First-principles data

Crystal & Symmetry & Case & Method & Remark & Result \\
\hline
Ti4Ir2C3 & P-3m1, No. 164 & - & r2SCAN & - & net magnetization 0.0 μ_B/atom \\
V2O5 & Cc & - & r²SCAN+U & - & net magnetization 0.0 μ_B/atom \\
Pd4InAl(120) surface & Pmn2_1, No. 31 & - & r2SCAN & on (120), next to Pd & kinetic barrier to dissociation of surface-bound H2 with the r2SCAN meta-GGA 0.08 eV; energy of dissociatively adsorbed H2 with adjacent fragments, using the r²SCAN functional -0.80 eV; transition-state (TS) energy for H2 splitting at the r2SCAN level -0.19 eV \\
ZnMoN2 & P6_3/mmc, No. 194 & - & r2SCAN & - & ρ_calc 8.05 g/cm³; energy relative to the most stable decomposition products 22 meV per atom; cohesion energy 4.59 eV per atom \\
NaRhBi & I4/mmm, No. 139 & face: (0 0 1) & r²SCAN+rVV10 & - & area fraction of {001} facets in the Wulff shape 52 % \\
CuAl3Si2O9 & Cm, No. 8 & - & r²SCAN+U+rVV10 & - & shear modulus of elasticity 35 GPa; modulus of elasticity in tension 90 GPa \\
Ti4Ge2C3 & R-3m, No. 166 & - & r2SCAN & - & average surface energy of the equilibrium crystal shape 1.61 J/m2; flatness of the crystal's equilibrium form 1.14; Wulff shape elongation 1; formation energy ΔEf for a 5 nm crystallite -0.637 eV per atom \\
Ru3Zn2Si2 & I4/mmm & (001) surface & r2SCAN & on (001), next to Ru and Zn & activation barrier Ea for dissociative adsorption of H2(g) calculated with the r2SCAN functional 1.33 eV; transition-state (TS) energy for H2 splitting at the r2SCAN level 1.33 eV; energy of dissociatively adsorbed H2 with adjacent fragments, using the r²SCAN functional 0.44 eV \\
LiScGeO4 & P4122 & - & r2SCAN & - & shear modulus of elasticity 77 GPa; modulus of elasticity in tension 195 GPa \\
Sb4SiSe4S4 & F-43m, No. 216 & - & r²SCAN+U & - & theoretical minimum direct energy gap 1.64 eV \\
RuOsB2 & P-6m2, No. 187 & - & r2SCAN & - & net magnetization 0.0 μ_B/atom \\
Li5Cd2N3 & R-3m, No. 166 & - & r2SCAN & - & E_form -0.2 eV per atom \\
BeSiAs2 & Pna2_1, No. 33 & H(i) center & r²SCAN+rVV10, against HSE06's band edges & - & donor transition level below the conduction band minimum 1.00 eV; acceptor charge transition level referenced to the VBM 0.54 eV; energy separation between the deepest defect level and the nearest band edge 0.54 eV; formation energy of interstitial H⁺ with the Fermi level at the valence band maximum 1.52 eV \\
GdAg8Hg16B7Se32 & P-4, No. 81 & - & HSE06 & - & theoretical bandgap 0.8 eV \\
SrCa3Mn8O16 & Pmn21 & - & r²SCAN+U & - & maximum on-site magnetic moment 3.37 μ_B; Js 0.00 T; ferromagnetic stabilization energy relative to the lowest competing magnetic order -35 meV per magnetic atom \\
CaScHf3N5 & C2/m & - & r2SCAN & - & shear modulus of elasticity 166 GPa; modulus of elasticity in tension 400 GPa \\
In3AlN4(010) surface & Pmn2_1, No. 31 & - & the study of adsorption in HSE06+D4 (starting from r²SCAN's structures) & - & ΔE_O* (HSE06+D4) 2.13 eV; ΔE_S* (HSE06+D4) -0.69 eV; E_ads(O) − E_ads(S) (HSE06+D4) 2.82 eV \\
Yb2HfTa2C5 & R-3m, No. 166 & - & r2SCAN & the magnetic order is undecided & maximum on-site magnetic moment 0.65 μ_B; Js 0.00 T; absolute DOS spin polarization at EF 0.00 %; ferromagnetic stabilization energy relative to the lowest competing magnetic order -4 meV per magnetic atom \\
Ru2VIn & Fm-3m & (100) surface & r²SCAN+rVV10 & - & vacuum work function 3.8 eV \\
CaIrSn2(010) surface & Cmcm, No. 63 & slab: large & r2SCAN & - & Ead of C using r²SCAN 3.95 eV; ΔE_CH3* (r2SCAN) 0.86 eV; r²SCAN adsorption energy difference ΔE_C − ΔE_CH3 3.09 eV \\
strontium tetrafluoroberyllate & I4_1/a, No. 88 & - & HSE06 & - & theoretical minimum direct energy gap 10.08 eV \\
antiperovskite Mg3AsN & Pm-3m, No. 221 & - & r²SCAN+rVV10 & - & bulk modulus K 97 GPa \\
Rh16(BO3)15(NO3) & R3 & - & B3LYP & - & net magnetization 0.0 μ_B/atom \\
HfVO3 & R-3 & - & HSE06 & - & theoretical minimum direct energy gap 3.34 eV; ρ_calc 7.79 g/cm³; energy relative to the most stable decomposition products 64 meV per atom \\
Ni2ZnGa & Fm-3m & - & r2SCAN & - & ρ_calc 8.94 g/cm³; energy relative to the most stable decomposition products 4 meV per atom; cohesion energy 3.72 eV per atom; electronic DOS g(EF) 0.50 per eV per atom \\
TlZr2AsSe2 & P-6m2, No. 187 & - & r²SCAN+rVV10 & - & shear modulus of elasticity 28 GPa; modulus of elasticity in tension 72 GPa \\
LiGaWTeO8 & P2, No. 3 & neutral V(O) center, μ_O at the O-rich limit & r2SCAN & - & defect formation energy 1.9 eV \\
Cs2Sc3O2N2 & P21/m & - & r²SCAN+rVV10 & - & volume per atom 30 Å³/atom \\
Ba8Ta14WTcO48 & P312 & - & r²SCAN, with HSE06's ε∞ & - & static relative permittivity 15 \\
YAgS2 & R-3m & - & r2SCAN & - & volume per atom 27 Å³/atom \\
Ca3Fe3SbSi2O14 & P321, No. 150 & - & r²SCAN+U & - & E_form -2.6 eV per atom \\
Cs2HfO2(O2) & C2/c, No. 15 & - & r2SCAN & - & net magnetization 0.0 μ_B/atom \\